{"compound": "Au7In6Sn2", "space_group": "R3", "system": "Sb substituting for Sn (10-fold site), 1 in 4", "method": "DFT (r2SCAN)", "electronic DOS in a window of about ±0.4 eV centered on the Fermi energy [states/eV per atom]": 0.353}
{"compound": "Pt2TiSSe5", "space_group": "P3m1", "method": "rev-vdW-DF2", "electronic DOS in a window of about ±0.4 eV centered on the Fermi energy [states/eV per atom]": 0.234}
{"compound": "Hf3S4Te2", "space_group": "C2/m", "system": "2D sheet, 2-layer slab", "method": "rev-vdW-DF2", "cleavage energy Ecl [J m⁻²]": 0.28}
{"compound": "CuAuYMg (110)", "space_group": "F-43m", "system": "4.7 Å thick", "method": "hybrid DFT (HSE06)", "electronic DOS in a window of about ±0.2 eV centered on the Fermi energy [states/eV per atom]": 0.717}